First-principles data

Formula, Space group, Functional, Excess enthalpy over a mechanical mixture of Cm GaAl₂PAs₂ and Cm GaAl₂PSb₂ [meV atom⁻¹]
triclinic Ga₂Al₄P₂Sb₃As, P1, r2SCAN, 7.420